Calculated properties

Fe2BaOS2 in Pmmn, No. 59, evaluated at temperature T = 300 K | r2SCAN meta-GGA | cubic forces at classical thermal displacements percent of harmonic 24 | four phonon percent of heat carrying phonons scattering 7 | tunnelling percent of conductivity 3